Formula  System  Theory  Remark  Core-level Al 2p3/2 binding-energy shift (relative to the substrate's own line) [eV]
amorphous Al2O3 with 7.2 F atoms/nm²  surface Al atom (bonded to 2 F and O, and to F of the adsorbate; 0.2 Å below the adsorbate-free surface's top heavy atom) beside intact adsorbed BF3, adsorption density 0.90 nm⁻²  PBEsol ΔSCF on r2SCAN+rVV10 geometries  its lab check passed, but had no case like this; one small patch, and a learned potential made the glass; the surface is metastable, as it has a lower form; a bond of the surface opens  0.15